Relaxed structures from a DFT study of Nb on Si's site at the Si core of the 90° Shockley partial in SiC (F-43m)

They can include metastable forms and reference structures, such as a clean host or a free molecule. Learned potentials proposed many of the starting structures, and made any amorphous part.

The defect in the dipole's cell (C288NbSi287, charge -1), relaxed in r2SCAN:
576
Lattice="15.0888 -15.1411 0.0158 16.9147 15.1411 -0.0209 0 0 12.3218" pbc="T T T"
Si 17.459 -12.285 0.011
C 12.054 -10.414 0.012
Si 13.836 -9.776 0.01
C 8.441 -7.882 0.019
C 13.822 -7.881 0.009
Si 15.607 -7.252 0.007
Si 10.237 -7.234 0.009
C 15.643 -5.362 0.006
C 20.927 -5.383 0.006
Si 22.7 -4.789 0.022
Si 6.597 -4.701 0.016
Si 12.082 -4.704 0.006
Si 17.43 -4.732 0.003
C 22.753 -2.902 0.023
C 27.845 -2.917 0.006
C 6.522 -2.822 0.012
C 12.183 -2.812 0.003
C 17.537 -2.844 0
Si 2.88 -2.195 0.009
Si 14.022 -2.187 0.005
C 2.615 -0.307 0.024
C 14.282 -0.304 0.007
Si 0.812 0.322 0.001
Si 10.887 0.468 0.021
C 16.279 2.215 -0.003
C 27.268 2.158 0.005
Si 18.078 2.844 -0.006
Si 29.044 2.831 -0.006
C 18.154 4.735 -0.001
C 23.549 4.682 0.029
C 12.869 4.765 0.001
Si 25.351 5.333 0.005
Si 9.349 5.372 -0.008
Si 14.628 5.377 0.001
Si 19.949 5.355 0.004
C 9.341 7.234 -0.002
C 14.637 7.257 0.004
C 19.965 7.252 0.002
Si 11.104 7.846 0.019
Si 16.4 7.889 -0.001
Si 21.754 7.886 0.007
C 11.081 9.713 0.046
C 16.363 9.776 -0.005
C 21.727 9.785 -0.004
Si 12.827 10.353 0.005
Si 18.128 10.41 -0.008
C 18.032 12.3 -0.016
Si 14.47 12.907 -0.018
Si 23.544 2.756 0.064
Si 24.522 -2.326 0.169
C 25.056 -0.501 0.605
C 26.59 -0.494 1.315
Nb 8.825 0.25 1.3
C 13.052 -12.935 1.546
Si 14.815 -12.295 1.549
C 14.738 -10.405 1.549
C 20.033 -10.371 1.532
Si 16.507 -9.771 1.547
C 11.128 -7.885 1.549
C 16.491 -7.884 1.546
C 21.777 -7.886 1.538
Si 18.262 -7.251 1.544
Si 23.548 -7.3 1.549
Si 12.927 -7.248 1.549
C 18.291 -5.369 1.543
C 12.961 -5.347 1.549
Si 20.066 -4.755 1.545
Si 14.767 -4.724 1.545
Si 9.351 -4.647 1.52
C 20.149 -2.87 1.538
C 14.874 -2.834 1.546
C 9.392 -2.704 1.473
Si 16.691 -2.202 1.538
Si 11.306 -2.134 1.522
C 22.172 -0.383 1.488
C 16.936 -0.316 1.522
Si 18.759 0.312 1.496
Si 30.175 0.312 1.51
C 3.262 2.228 1.532
C 13.642 2.234 1.538
C 18.961 2.2 1.526
C 8.432 2.341 1.492
Si 20.794 2.804 1.532
Si 4.99 2.897 1.516
Si 10.189 2.885 1.516
Si 15.421 2.855 1.537
C 15.498 4.742 1.54
C 20.846 4.708 1.542
C 26.243 4.666 1.539
C 10.23 4.77 1.535
Si 6.703 5.393 1.51
Si 11.988 5.373 1.542
Si 17.274 5.369 1.539
C 17.291 7.261 1.54
Si 13.747 7.872 1.546
Si 19.071 7.891 1.54
C 13.714 9.75 1.547
C 19.04 9.787 1.536
Si 15.463 10.396 1.535
Si 20.821 10.43 1.536
C 15.371 12.282 1.523
Si 17.111 12.931 1.522
C 16.888 14.822 1.516
Si 11.13 -9.801 1.552
Si 7.542 -7.232 1.562
C 23.542 -5.449 1.558
C 7.543 -5.304 1.554
Si 25.291 -4.841 1.624
C 3.829 -2.814 1.556
Si 21.924 -2.274 1.552
Si 26.965 -2.33 1.554
Si 5.626 -2.151 1.571
C 5.339 -0.263 1.593
C 11.685 -0.276 1.579
Si 3.486 0.341 1.555
Si 13.458 0.35 1.551
Si 26.269 2.728 1.552
Si 22.653 5.328 1.567
C 11.991 7.242 1.555
C 22.665 7.249 1.55
C 25.263 -2.996 1.713
C 24.384 2.107 1.656
Si 23.92 0.231 1.868
C 29.278 -0.336 3.009
Si 21.34 0.268 3.016
Si 27.402 0.264 2.962
Si 7.58 2.95 3.024
C 15.715 -12.926 3.088
Si 17.467 -12.287 3.09
C 12.05 -10.422 3.088
C 17.395 -10.402 3.086
Si 13.834 -9.78 3.087
Si 19.152 -9.763 3.081
C 8.441 -7.887 3.098
C 13.822 -7.885 3.086
C 19.132 -7.889 3.082
Si 15.606 -7.254 3.084
Si 20.897 -7.277 3.08
Si 10.234 -7.228 3.085
C 15.643 -5.364 3.083
C 20.903 -5.418 3.084
C 10.251 -5.301 3.077
Si 22.669 -4.848 3.09
Si 12.072 -4.694 3.087
Si 17.429 -4.733 3.081
Si 6.646 -4.648 3.103
C 22.676 -3.021 3.088
C 27.848 -2.903 3.101
C 12.15 -2.796 3.091
C 17.534 -2.847 3.077
C 6.636 -2.694 3.111
Si 2.871 -2.198 3.087
Si 14.012 -2.183 3.084
Si 19.323 -2.223 3.075
Si 8.586 -2.132 3.089
C 2.628 -0.307 3.081
C 14.283 -0.303 3.095
C 19.547 -0.335 3.053
Si 0.827 0.323 3.068
Si 16.095 0.326 3.075
Si 10.911 0.382 3.146
C 16.285 2.214 3.073
C 21.659 2.156 3.095
C 27.243 2.163 3.064
C 5.827 2.341 3.072
C 11.033 2.261 3.08
Si 18.084 2.841 3.07
Si 29.032 2.82 3.06
Si 12.796 2.869 3.081
C 12.856 4.747 3.084
C 18.159 4.736 3.076
C 23.546 4.68 3.129
C 7.579 4.806 3.054
Si 25.351 5.328 3.087
Si 9.349 5.387 3.065
Si 14.621 5.368 3.08
Si 19.955 5.357 3.082
C 9.341 7.247 3.079
C 14.632 7.25 3.084
C 19.975 7.262 3.08
Si 11.108 7.843 3.099
Si 16.397 7.885 3.08
Si 21.768 7.901 3.086
C 11.091 9.698 3.128
C 16.361 9.773 3.076
C 21.756 9.821 3.078
Si 12.826 10.357 3.093
Si 18.125 10.408 3.073
C 18.027 12.297 3.063
Si 14.465 12.916 3.054
C 9.212 -0.38 3.23
Si 6.052 0.49 3.186
Si 23.532 2.757 3.184
Si 24.357 -2.35 3.266
C 23.845 -0.515 3.73
Si 8.133 0.499 4.345
C 22.305 -0.503 4.402
C 26.733 -0.381 4.547
C 13.037 -12.938 4.621
Si 14.808 -12.3 4.626
C 14.733 -10.409 4.627
C 20.03 -10.366 4.63
Si 11.149 -9.78 4.629
Si 16.504 -9.774 4.626
C 11.139 -7.874 4.624
C 16.487 -7.887 4.625
C 21.777 -7.878 4.623
Si 18.258 -7.254 4.621
Si 23.548 -7.288 4.634
Si 7.541 -7.237 4.64
Si 12.933 -7.245 4.624
C 12.969 -5.35 4.62
C 18.286 -5.375 4.622
C 23.544 -5.43 4.643
C 7.545 -5.315 4.64
Si 20.059 -4.767 4.621
Si 9.362 -4.684 4.644
Si 14.771 -4.726 4.621
C 20.135 -2.893 4.618
C 3.804 -2.832 4.626
C 14.881 -2.837 4.617
Si 21.906 -2.33 4.609
Si 26.959 -2.273 4.631
Si 5.575 -2.153 4.633
Si 16.694 -2.201 4.616
C 16.937 -0.316 4.612
Si 3.431 0.335 4.636
Si 18.74 0.316 4.597
Si 30.153 0.309 4.568
C 3.254 2.228 4.62
C 13.649 2.226 4.622
C 18.949 2.205 4.614
C 8.436 2.324 4.569
Si 15.427 2.849 4.615
Si 20.774 2.819 4.619
Si 26.339 2.807 4.637
Si 4.982 2.903 4.619
Si 10.198 2.911 4.605
C 15.497 4.739 4.62
C 20.839 4.718 4.626
C 26.279 4.71 4.622
C 10.216 4.774 4.611
Si 22.646 5.339 4.649
Si 6.7 5.402 4.597
Si 11.985 5.372 4.624
Si 17.276 5.366 4.618
C 11.988 7.239 4.638
C 17.29 7.257 4.619
C 22.662 7.254 4.631
Si 13.748 7.868 4.625
Si 19.069 7.886 4.62
C 13.716 9.743 4.627
C 19.035 9.78 4.614
Si 15.462 10.397 4.615
Si 20.814 10.42 4.615
C 15.369 12.287 4.601
Si 17.111 12.932 4.6
C 16.888 14.824 4.58
Si 25.301 -4.828 4.682
C 25.278 -2.975 4.738
C 9.398 -2.785 4.665
Si 11.291 -2.148 4.657
C 5.185 -0.283 4.667
C 11.643 -0.267 4.716
Si 13.461 0.342 4.653
C 24.557 2.14 4.74
Si 24.988 0.258 4.952
C 7.792 -0.29 6.029
Si 21.513 0.259 6.046
Si 19.336 -2.22 6.15
Si 8.316 -2.149 6.119
C 19.636 -0.338 6.098
C 29.36 -0.339 6.124
Si 27.567 0.263 6.08
C 21.691 2.157 6.136
C 5.87 2.258 6.149
Si 7.587 2.937 6.113
C 7.576 4.794 6.134
Si 9.344 5.388 6.148
C 18.028 12.299 6.146
Si 14.47 12.908 6.142
C 15.706 -12.926 6.168
Si 17.457 -12.285 6.169
C 12.054 -10.416 6.171
C 17.393 -10.396 6.167
Si 13.836 -9.777 6.169
Si 19.147 -9.742 6.16
C 8.443 -7.887 6.181
C 13.822 -7.883 6.166
C 19.135 -7.867 6.162
Si 15.607 -7.252 6.165
Si 20.905 -7.253 6.162
Si 10.243 -7.247 6.171
C 15.644 -5.362 6.163
C 20.926 -5.379 6.166
C 10.277 -5.346 6.163
Si 22.7 -4.788 6.181
Si 6.599 -4.699 6.177
Si 12.091 -4.716 6.164
Si 17.43 -4.732 6.162
C 22.752 -2.901 6.183
C 27.845 -2.916 6.167
C 6.518 -2.81 6.176
C 12.2 -2.828 6.161
C 17.538 -2.843 6.157
Si 2.873 -2.196 6.172
Si 14.036 -2.196 6.162
C 2.616 -0.308 6.182
C 14.32 -0.314 6.166
Si 0.811 0.322 6.159
Si 16.105 0.324 6.151
Si 6.035 0.36 6.191
C 16.286 2.214 6.157
C 27.267 2.157 6.165
C 11.077 2.35 6.155
Si 18.083 2.844 6.154
Si 23.544 2.756 6.225
Si 29.043 2.83 6.153
Si 12.829 2.9 6.158
C 18.156 4.735 6.16
C 23.549 4.68 6.19
C 12.87 4.767 6.165
Si 25.351 5.33 6.167
Si 14.631 5.378 6.162
Si 19.95 5.355 6.165
C 9.339 7.244 6.158
C 14.637 7.257 6.166
C 19.966 7.253 6.163
Si 11.104 7.851 6.179
Si 16.4 7.888 6.16
Si 21.755 7.887 6.168
C 11.081 9.715 6.207
C 16.362 9.776 6.156
C 21.728 9.787 6.159
Si 12.827 10.355 6.165
Si 18.126 10.409 6.154
Si 24.522 -2.325 6.33
Si 10.929 0.5 6.289
C 25.056 -0.5 6.765
Si 8.825 0.506 7.332
C 26.59 -0.494 7.476
C 9.413 -2.741 7.62
C 22.171 -0.382 7.649
C 8.453 2.32 7.633
C 13.051 -12.935 7.707
Si 14.813 -12.294 7.71
C 14.737 -10.405 7.709
C 20.026 -10.361 7.689
Si 11.132 -9.806 7.715
Si 16.505 -9.769 7.707
C 11.132 -7.894 7.712
C 16.489 -7.882 7.706
C 21.774 -7.878 7.699
Si 12.93 -7.255 7.71
Si 23.546 -7.293 7.711
Si 7.545 -7.231 7.722
Si 18.261 -7.249 7.704
C 12.969 -5.356 7.709
C 18.29 -5.367 7.703
C 23.541 -5.444 7.719
C 7.55 -5.3 7.712
Si 20.065 -4.753 7.706
Si 9.371 -4.665 7.675
Si 14.772 -4.729 7.706
C 20.148 -2.868 7.699
C 3.819 -2.815 7.718
C 14.884 -2.838 7.705
Si 21.923 -2.273 7.713
Si 26.965 -2.33 7.715
Si 11.343 -2.151 7.684
Si 16.698 -2.202 7.698
Si 5.603 -2.143 7.733
C 11.772 -0.298 7.737
C 16.953 -0.317 7.683
Si 3.467 0.343 7.721
Si 13.515 0.329 7.713
Si 18.768 0.312 7.657
Si 30.173 0.312 7.67
C 3.253 2.231 7.692
C 13.655 2.222 7.699
C 18.966 2.201 7.687
Si 26.269 2.727 7.713
Si 20.796 2.805 7.693
Si 4.975 2.91 7.676
Si 10.204 2.948 7.685
Si 15.43 2.851 7.699
C 15.498 4.739 7.701
C 20.848 4.71 7.703
C 26.244 4.664 7.701
C 10.22 4.798 7.698
Si 22.655 5.329 7.728
Si 6.694 5.405 7.67
Si 11.99 5.381 7.704
Si 17.276 5.369 7.7
C 11.989 7.245 7.716
C 17.291 7.26 7.701
C 22.667 7.251 7.711
Si 13.747 7.873 7.707
Si 19.07 7.891 7.701
C 13.713 9.75 7.708
C 19.039 9.787 7.697
Si 15.462 10.395 7.697
Si 20.819 10.431 7.698
C 15.369 12.281 7.684
Si 17.108 12.931 7.684
C 16.886 14.822 7.675
Si 25.291 -4.839 7.785
C 5.3 -0.258 7.768
C 24.384 2.106 7.817
C 25.263 -2.995 7.875
Si 23.919 0.231 8.029
C 9.126 -0.281 9.037
Si 27.402 0.264 9.124
C 15.711 -12.925 9.249
C 17.393 -10.4 9.247
Si 13.834 -9.781 9.25
Si 19.149 -9.758 9.242
C 13.823 -7.886 9.25
C 19.13 -7.885 9.244
Si 15.607 -7.254 9.247
Si 20.895 -7.274 9.243
Si 10.238 -7.233 9.247
C 15.644 -5.364 9.247
C 20.903 -5.416 9.246
C 10.261 -5.311 9.234
Si 12.083 -4.704 9.247
Si 17.43 -4.733 9.244
C 22.676 -3.02 9.25
C 12.172 -2.811 9.25
C 17.534 -2.846 9.241
Si 14.029 -2.189 9.246
Si 19.324 -2.222 9.238
Si 8.61 -2.101 9.188
C 2.61 -0.306 9.244
C 19.549 -0.334 9.218
C 29.278 -0.336 9.17
Si 0.817 0.323 9.229
Si 10.893 0.347 9.235
Si 16.116 0.323 9.24
Si 21.341 0.268 9.179
C 11.021 2.24 9.214
C 16.293 2.213 9.235
C 27.243 2.163 9.226
C 5.811 2.365 9.223
Si 18.089 2.842 9.232
Si 29.033 2.819 9.222
Si 12.793 2.855 9.235
Si 7.574 2.95 9.177
C 12.849 4.737 9.242
C 18.162 4.737 9.238
C 7.577 4.806 9.202
Si 25.352 5.328 9.248
Si 9.341 5.399 9.234
Si 14.619 5.363 9.241
Si 19.957 5.359 9.243
C 14.629 7.246 9.245
C 9.338 7.254 9.242
C 19.977 7.265 9.241
Si 16.395 7.883 9.241
Si 21.772 7.907 9.247
C 16.359 9.771 9.237
C 21.762 9.829 9.237
Si 18.123 10.407 9.235
C 18.023 12.296 9.225
Si 14.465 12.917 9.216
Si 17.461 -12.284 9.252
C 12.05 -10.423 9.252
C 8.443 -7.886 9.259
Si 22.669 -4.847 9.253
Si 6.653 -4.634 9.257
C 27.848 -2.903 9.262
C 6.647 -2.666 9.253
Si 2.866 -2.197 9.251
C 14.323 -0.309 9.259
Si 6.009 0.513 9.346
C 21.66 2.157 9.257
Si 23.533 2.757 9.346
C 23.547 4.681 9.29
Si 11.107 7.846 9.262
C 11.09 9.7 9.289
Si 12.826 10.357 9.254
Si 24.356 -2.349 9.427
C 23.845 -0.515 9.891
Si 8.116 0.511 10.351
C 22.306 -0.503 10.565
C 26.734 -0.381 10.708
Si 30.152 0.309 10.731
C 8.432 2.323 10.702
C 16.885 14.825 10.744
C 13.037 -12.939 10.784
Si 14.808 -12.3 10.789
C 14.734 -10.409 10.791
C 20.027 -10.36 10.791
Si 11.149 -9.779 10.793
Si 16.504 -9.773 10.789
C 11.139 -7.871 10.789
C 16.488 -7.886 10.788
C 21.778 -7.881 10.783
Si 18.258 -7.255 10.785
Si 23.548 -7.289 10.8
Si 7.543 -7.231 10.799
Si 12.934 -7.244 10.789
C 18.286 -5.375 10.785
C 23.544 -5.431 10.805
C 7.548 -5.304 10.795
C 12.968 -5.348 10.788
Si 20.06 -4.767 10.784
Si 25.3 -4.829 10.844
Si 9.366 -4.667 10.782
Si 14.771 -4.725 10.787
C 20.135 -2.893 10.781
C 3.812 -2.827 10.783
C 9.414 -2.751 10.769
C 14.881 -2.836 10.788
Si 21.906 -2.33 10.772
Si 26.959 -2.273 10.792
Si 16.694 -2.201 10.782
Si 5.589 -2.135 10.792
Si 11.304 -2.149 10.802
C 5.158 -0.273 10.817
C 11.646 -0.277 10.8
C 16.939 -0.316 10.784
Si 3.416 0.339 10.797
Si 13.461 0.341 10.787
Si 18.741 0.316 10.765
C 3.248 2.232 10.779
C 13.647 2.223 10.774
C 18.95 2.206 10.777
Si 15.425 2.848 10.775
Si 20.775 2.819 10.781
Si 26.339 2.807 10.798
Si 4.975 2.912 10.778
Si 10.191 2.902 10.75
C 15.496 4.737 10.78
C 20.84 4.72 10.787
C 26.279 4.711 10.784
C 10.214 4.769 10.765
Si 22.647 5.341 10.81
Si 6.701 5.396 10.758
Si 11.982 5.367 10.785
Si 17.275 5.366 10.779
C 11.987 7.235 10.797
C 17.29 7.257 10.78
C 22.664 7.257 10.792
Si 13.746 7.866 10.787
Si 19.07 7.888 10.781
C 13.716 9.742 10.787
C 19.037 9.782 10.774
Si 15.461 10.396 10.776
Si 20.817 10.425 10.775
C 15.368 12.286 10.763
Si 17.11 12.932 10.763
C 25.278 -2.976 10.9
C 24.558 2.141 10.902
Si 24.988 0.258 11.114
C 7.775 -0.363 11.933
Si 8.316 -2.142 12.212
Si 21.513 0.259 12.209
Si 27.567 0.263 12.242
C 15.708 -12.926 12.331
C 17.395 -10.397 12.33
Si 19.15 -9.745 12.326
C 19.137 -7.87 12.326
Si 20.908 -7.258 12.324
C 10.263 -5.319 12.321
Si 19.335 -2.221 12.313
C 19.635 -0.338 12.262
C 29.36 -0.339 12.287
Si 16.085 0.328 12.315
Si 6.054 0.363 12.311
C 21.691 2.157 12.298
C 5.865 2.256 12.297
C 11.074 2.333 12.285
Si 7.592 2.913 12.275
Si 12.819 2.896 12.31
C 7.579 4.781 12.29
